DFT results

DFT-r2SCAN gives Ti3Co4In (space group R-3m) a computed band-gap energy of 0.00 eV.
DFT-r2SCAN predicts that SmNi2Si2 (space group I4/mmm) has an average QTAIM charge of Sm of 1.58 e, an average QTAIM charge of Ni of -0.57 e and an average QTAIM charge of Si of -0.22 e.
DFT-r2SCAN predicts that CuLaSi (space group No. 187) has a La 5d partial density of states at the Fermi level per eV per La atom of 0.89, a La 4f partial density of states at the Fermi level per eV per La atom of 0.056, a Cu 3d partial density of states at the Fermi level per eV per Cu atom of 0.067 and a Si 3p partial density of states at the Fermi level per eV per Si atom of 0.24.
r2SCAN+rVV10 predicts that SrBr$_2$·6H$_2$O (space group No. 150) has a basal-plane hole effective mass of 37 m0 and a hole effective mass along the c axis of 0.65 m0.